Calculations on Hg2CdSeTe2 (P3m1) with PBE0 yield a computed band gap of 0.70 eV.